Simulation summary

near-interfacial oxygen vacancy in the Al2SiO5/GaN(0001) system, 5.0 Å into the amorphous Al2SiO5 from interface 1, the Ga face, (0001), of GaN against Al2SiO5, at a site bonded to 2 Al + 1 Si by HSE06 hybrid DFT (remark: one site in one model; one charge is only metastable; not converged with the cell's size; a lower structure may be missing; this method missed its lab check) -> thermodynamic charge transition level ε(+2/+1) referenced to the GaN valence band maximum 3.36 eV, E_CBM(GaN) − ε(+2/+1) -0.15 eV, (+2/+1) charge transition level above the VBM of amorphous Al2SiO5 4.22 eV, conduction band minimum of amorphous Al2SiO5 minus the (+2/+1) charge transition level 1.49 eV
three-N-backbonded Si dangling bond plus SH near the interface between Si3N4 and the polar faces of GaN, 1.0 Å into the amorphous Si3N4 from interface 2, the N face, (000-1), of GaN against Si3N4 by r2SCAN meta-GGA (remark: one site in one model; a lower structure may be missing; the passivant also bonds to other atoms; the passivant doesn't stay bonded at the defect; the defect moves or rebonds away from this site; a nearby site is lower; a lower state of another sort isn't counted; the same calculation in HSE06 missed its lab check) -> thermodynamic charge transition level ε(+2/0) referenced to the GaN valence band maximum 1.66 eV
near-interfacial oxygen vacancy in the SiO2/GaN(1-100) system, 1.5 Å into the amorphous SiO2 from interface 1, at a site bonded to 2 Si by TASK (remark: one site in one model; a metastable level in HSE06; a nearby site is lower; a lower state of another sort isn't counted; the same calculation in HSE06 missed its lab check) -> thermodynamic charge transition level ε(+1/0) referenced to the GaN valence band maximum 0.32 eV
V_O–F pair near the Al2O3/GaN(0001) heterointerface, 1.1 Å into the amorphous Al2O3 from interface 1, the Ga face, (0001), of GaN against Al2O3 by TASK (remark: one site in one model; a metastable level in HSE06; includes a wider rearrangement of the stack; the same calculation in HSE06 missed its lab check) -> thermodynamic charge transition level ε(+1/0) referenced to the GaN valence band maximum 3.08 eV
Ga vacancy near the interface between HfO2 and GaN(0001), 6.1 Å into the GaN from interface 1, the Ga face, (0001), of GaN against HfO2, at a site bonded to 4 N by TASK (remark: one site in one model; a metastable level in HSE06; a broken-symmetry spin state; the same calculation in HSE06 missed its lab check) -> thermodynamic charge transition level ε(+1/0) referenced to the GaN valence band maximum 0.09 eV
Al vacancy near the pseudomorphic Al0.25Ga0.75N/GaN(0001) interface, 1.0 Å into the Al0.25Ga0.75N from interface 2, the N face, (000-1), of GaN against Al0.25Ga0.75N, at a site bonded to 4 N by r2SCAN meta-GGA (remark: one site in one model; the defect moves or rebonds away from this site; the same calculation in HSE06 missed its lab check) -> thermodynamic charge transition level ε(+3/0) referenced to the GaN valence band maximum 0.11 eV